compound, symmetry, case, theory, remark, result
clean β-Si₃N₄(0001) surface, -, "C atom (in C5MoO5; bonded to O and Mo, and to N of the surface; C-O 1.27 Å, C-Mo 2.06 Å, C-surface N 1.44 Å) of reacted Mo(CO)6 (split into C5MoO5 (on N and Si) and CO (on N and Si)), coverage 0.67 per nm²", PBEsol ΔSCF on r2SCAN+rVV10 geometries, "its lab check passed, but had no case like this; the surface is metastable, as it has a lower form; other products may be lower; less sure, as electrons probably drifted into a level that the hole pulls down", "C 1s BE (vs. E_vac of the adsorbate-free surface, one-point calibration to experiment) 292.69 eV"
gas-phase reaction CH3CH2NH2 → CH2NH2 + CH3, -, -, r2SCAN-D4//PBE0-D3(BJ), not checked against measurements, molar enthalpy of reaction at 298 K 309.4 kJ/mol
Hf2=O• dangling bond near the a-HfO₂/1L WSe₂ interface, -, "1.2 Å into the amorphous HfO2 from interface 2, total charge 0, reaction: O-H + H′2 → O-H′ + HH′", HSE06+D3(BJ), "one path at one site in one model; an end point may not be fully relaxed; more than one step, with one saddle converged; not checked against measurements", saddle-point energy measured from the neutral passivated site and a gas-phase H₂ molecule at infinite separation 1.17 eV
Sc adatom on a free-standing 1H-MoTe₂ monolayer containing a single top-layer Te vacancy, -, -, r2SCAN+rVV10, not checked against measurements, "activation energy for passing through the sheet from above, starting from the landing site 3.39 eV; through-sheet diffusion barrier from below, starting at the landing site 0.35 eV"
dissociation of adsorbed PF into adsorbed F and P on Co/Si-terminated CoSi₂(110), -, -, rev-vdW-DF2, this method missed its lab check, activation energy from the adsorbed reactant 0.35 eV
zinc-blende SiGe, F-43m, "Se on Si's site, an ordered alloy, charge +1, spin 1/2, about Td symmetry, nucleus: Si with 4 Ge at 2.38 to 2.40 Å, 2.38 Å from the atom with the most spin, mean of 12 alike", DD-PBE0 on HSE06 geometries, the isotropic part lacks core polarization, isotropic HFCC of ²⁹Si 4.03 MHz; axial component b of the ²⁹Si hyperfine tensor (A∥ = a + 2b) 0.12 MHz
gold, No. 225, Zn substituting for Au at the (111) coherent twin boundary, PBEsol on rescaled r2SCAN geometries (VASP), not checked against measurements, segregation energy at the site closest to the fault plane (negative = bound) -0.015 eV
"La-doped m-HfO₂ (P21/c, 12.5% cation substitution, charge-compensating vacancies at 3.12% of O sites, dopants sequentially filling neighboring cation planes normal to the polar-phase b axis)", -, "stress-free, Hf28La4O62 cell", r2SCAN+rVV10, -, mean atomic charge of La from Bader analysis 2.13 e; mean atomic charge of Hf from Bader analysis 2.71 e; mean atomic charge of O from Bader analysis -1.36 e
HCl/Al-terminated RuAl(100) with an Cl precoverage of 5.6 nm⁻², -, 1.07 nm² cell, rev-vdW-DF2, an adsorbed state may be short-lived; the search may have missed a lower arrangement of the layer, minimum adsorbate–surface Cl–Al distance 2.44 Å; adsorbate Cl–H bond length 1.41 Å
α-quartz SiO2(10-10) with 7.6 vicinal silanols per nm², -, "etch step (*O)2SiF2 + HF(g) + NH3(g) → (*O)SiF3 + *OH + NH3(g) (HF breaking the Si-O back bond, with NH3 as the proton's relay; once the site has reacted with 1 HF), 1.31 nm² cell", rev-vdW-DF2//r2SCAN+rVV10, not checked against measurements, energy of reaction for infinitely separated reactants and products -0.06 eV; energy of the separated products relative to the separated reactants for the best site found -0.56 eV; relative energy of the adsorbed product state (separated reactants = 0) -0.67 eV
nickel at the Σ9 (221)[1-10] symmetric tilt grain boundary in bcc molybdenum, -, "most stable site, one solute atom per 0.89 nm²", r2SCAN, -, minimum Ni-Mo distance from the solute 2.37 Å; q_Bader of the Ni solute -0.72 e; V_Voronoi of the Ni solute 13.9 Å^3
substitutional Sb at the Ti site 2.8 Å below the Si/Ti-terminated C54-TiSi₂(131) surface, -, "axes a < b < c, Sb relaxes off the site", rev-vdW-DF2, this method missed its lab check on pure metals; a host atom moved far off its site, "substitution energy of Sb for Ti (Sb referenced to gas-phase SbH₃ minus 3/2 H₂, Ti to solid Ti) 2.98 eV; ΔE_seg (this site minus the equivalent site at 4.6 Å depth) -0.10 eV"
diamond-cubic Ge, Fd-3m, "interstitial H, at the measured lattice, charge 0, spin 1/2, about D3d symmetry, nucleus: Ge with 1 H at 1.68 Å and 3 Ge at 2.41 to 2.42 Å, with the most spin, mean of 2 alike", HSE06, this charge is never the stable one; probably depends on the cell's size; the isotropic part lacks core polarization, ⁷³Ge principal hyperfine coupling constant of smallest magnitude -55.7 MHz; intermediate-magnitude principal value of the ⁷³Ge hyperfine tensor -55.7 MHz; principal component of A(⁷³Ge) with the largest absolute value -87.1 MHz
gas-phase ligand-exchange reaction SiH₂I₂ + BCl₃ → SiHClI₂ + BHCl₂, -, -, r2SCAN-D4//ωB97X-D3(BJ), not checked against measurements, enthalpy change from reactants to products at 298 K -12.4 kJ/mol
"on Ir(100), the step Ir(CH₃C(O)CHC(CH₂)O)(a) → Ir(a) + CH₃C(O)CHC(CH₂)O(a)", -, -, RPBE//rev-vdW-DF2, "the barrier may be too low, as DFT didn't follow the whole path", activation energy from the adsorbed reactant 0.73 eV
Ta(110) with a terrace F coverage of 7.3 nm⁻², -, "etch step *TaO + *F → TaOF(g) (the Ta is an adatom, and takes F from the terrace), 1.23 nm² cell", r2SCAN+rVV10, not checked against measurements, "ΔE_rxn (to separated products) 5.55 eV; energy change of the surface reaction up to the adsorbed products, without desorption 0.16 eV; E_des of the gaseous product 5.39 eV; ΔE_reaction (product adsorbed, most stable form found) -0.06 eV; E_des (from the most stable adsorbed form found) 5.61 eV"